First-principles data

Q: What does transition-state theory on HSE06-D3(BJ)//r2SCAN+rVV10 give for the reaction MoO2Cl2 → MoO2Cl(H)* + Cl* (addition of the surface's O-H to its oxo ligand, with what it took from the surface in brackets, in which further bonds part too) on aminated m-HfO$_2$(001) with 3.8 bridging NH$_2$/nm² and 3.8 bridging OH/nm² (1.06 nm² cell, gas at 10 Pa) (remark: r2SCAN+rVV10 missed its lab check on sticking probabilities; a lower path may exist; other bonds change too; the product can fall back, so it assumes a further step that takes 1 s; the saddle may be that of another motion; the slab has a lower form; with estimated vibrations)?
A: The base-10 logarithm of the per-site net rate in s⁻¹ at 150 °C, assuming no competing reactions is -4.4, the base-10 logarithm of the per-site net rate in s⁻¹ at 250 °C, assuming no competing reactions is -2.9, the base-10 logarithm of the per-site net rate in s⁻¹ at 350 °C, assuming no competing reactions is -2.5 and the base-10 logarithm of the per-site net rate in s⁻¹ at 450 °C, assuming no competing reactions is -2.3.